Simulation summary

Within DFT-LDA, a manganese substitutional on magnesium in tetragonal MgCu2Zn4 (I4/mmm, tetragonal) (substituted fraction x = 1/4) is found to have a N(E) within ~0.4 eV of E_F of 0.305 states/eV per atom, a spin polarisation near the Fermi level of -8.01 %, a net spin magnetization integrated over the cell of 3.29 μ_B and a maximum local spin moment of 3.347 μ_B.
A neutral arsenic antisite on the gallium site (site 3 of 4) in monoclinic Ga2Al2N3As (Cm, monoclinic) (32-atom host supercell, chemical potentials taken from the elemental phases) was studied in r2SCAN+SOC (remark: doubtful: it includes the strain energy of another functional's geometry), where its energy of formation equals 2.47 eV.
Within DFT (r2SCAN), a (110)-oriented tetragonal Ba3ZnN2O surface (P4/mmm, tetragonal) (film 14.4 angstroms in thickness) is found to have a calculated E_gap of 0.62 eV.
Within DFT-LDA, a (11-20)-oriented rhombohedral Pb3Sn2S2Se3 surface (R3m, rhombohedral) (film 8.4 angstroms in thickness) (remark: doubtful: the cells may differ in a second way, such as a distortion that only some of them made, so their differences needn't come from the stated change) is found to have an electron affinity (EA) of 3.79 eV.
Within DFT (r2SCAN), a (11-20)-oriented hexagonal Ti4RuAlN2 surface (P-6m2, hexagonal) (film 7.3 angstroms in thickness) is found to have a mean nearest-neighbour distance of 2.165 Å, a distance between the top and bottom atomic planes of the slab of 5.869 Å and a minimum nearest-neighbour distance of 1.914 Å.
Within rev-vdW-DF2, a 2D form of monoclinic VPt2S3Se3 (Cm, monoclinic) (1L) (remark: doubtful) is found to have an electron affinity (EA) of 4.92 eV.
A neutral nitrogen-site vacancy in cubic LiSr4B3N6 (Im-3m, cubic) (28-atom host supercell) was studied in TM, where its net spin magnetization integrated over the cell equals 0.926 μ_B and its maximum local spin moment equals 0.093 μ_B.
a (010)-oriented orthorhombic Sr3SSe2 surface (Immm, orthorhombic) (film 6.1 angstroms in thickness) was studied in DFT (PBEsol), where its ionization potential equals 4.54 eV.
Na substituting for Bi in Ba2BiTaO6 (R-3) (1 in 4) was studied in DFT (PBEsol) (remark: doubtful), where its substitution energy E_sub equals 0.58 eV.
Within DFT (PBEsol), Bi substituting for Se (site 2 of 3) in SrPSe3 (P21/c) (1 in 24) is found to have a net spin magnetization integrated over the cell of 1 μ_B and a maximum local spin moment of 0.209 μ_B.
rhombohedral Zr5Se7O (R3m, rhombohedral) was studied in MACE-MPA-0 (machine-learned potential), where its isotropic shear modulus μ (Hill approximation) equals 32.40 GPa, its VRH Young's modulus equals 81.47 GPa, its max. Γ phonon freq. (computed cell) equals 348.9 cm-1, its formation energy referenced to the R-3m phases of Zr5O8 and Zr5Se8 equals 9.276 meV per atom, its ν_H equals 0.257 and its longitudinal sound speed in the polycrystalline material equals 4.227 km s⁻¹.
Within DFT (r2SCAN), monoclinic RuCo5Al6 (C2/m, monoclinic) is found to have an a of 4.034 Å, a length of lattice vector b of 12.11 Å and a lattice parameter c of 5.715 Å.
A neutral sodium-site vacancy in trigonal Na2RuF6 (P-31m, trigonal) (27-atom host supercell) was studied in hybrid DFT (HSE06), where its N(E) within ~0.4 eV of E_F equals 0.157 states/eV per atom, its spin polarisation near the Fermi level equals -100 %, its net spin magnetization integrated over the cell equals 7 μ_B and its maximum local spin moment equals 1.548 μ_B.
Within hybrid DFT (HSE06), a neutral gallium antisite on the aluminum site (site 2 of 5) in monoclinic GaAl5As3Sb3 (Cm, monoclinic) (24-atom host supercell, chemical potentials taken from the elemental phases) (remark: doubtful: it includes the strain energy of another functional's geometry) is found to have an energy of formation of 0.05 eV.
Within DFT (r2SCAN), a (100)-oriented tetragonal mercuric sulfide surface (P42/mnm, tetragonal) (film 14.3 angstroms in thickness) is found to have a surface energy γ of 0.13 J m⁻².
monoclinic Ag6AsPSe8 (Pm, monoclinic) was studied in DFT (PBEsol), where its formation energy per atom equals -0.05 eV atom⁻¹.
A gallium substitutional on aluminum (site 1 of 3) in tetragonal CuAl5 (P4/mmm, tetragonal) (substituted fraction x = 1/20) was studied in DFT-LDA (remark: doubtful: it includes the strain energy of another functional's geometry), where its substitution energy E_sub equals 0.03 eV.
Within DFT (r2SCAN), a (010)-oriented monoclinic YHOSe surface (P21/m, monoclinic) (film 9.9 angstroms in thickness) is found to have an electron affinity (EA) of 2.16 eV.
Within DFT-LDA, a (001) film of ScNiAl2 (about 13 Å thick, with Ga for the outermost Al) is found to have a calculated E_gap of 0.00 eV.
trigonal Ta4Nb4CN3 (P3m1, trigonal) was studied in hybrid DFT (HSE06), where its N(E) within ~0.4 eV of E_F equals 0.340 states/eV per atom.
Se substituting for B in NbB2 (P-3m1) (1 in 36) was studied in DFT (PBEsol), where its N(E) within ~0.4 eV of E_F equals 0.391 states/eV per atom.
Within r2SCAN+D3(BJ), monoclinic Mg4Se2IBr3 (Cm, monoclinic) is found to have a ρ of 4.099 g cm⁻³, a mean nearest-neighbour distance of 2.701 Å, an a of 20.46 Å, a length of lattice vector b of 3.884 Å, a lattice parameter c of 6.708 Å and an angle between the a and c axes of the conventional cell of 109.1 °.
a (010)-oriented orthorhombic Mn2Rh3Si surface (Cmmm, orthorhombic) (film 18.9 angstroms in thickness) was studied in DFT (PBEsol), where its surface energy γ equals 1.94 J m⁻².
Within PET-MAD-S 1.6 (machine-learned potential), a cadmium substitutional on gallium (site 1 of 3) in trigonal Sc2In3Ga3N8 (P3m1, trigonal) (substituted fraction x = 1/12) is found to have a substitution energy E_sub of 2.67 eV.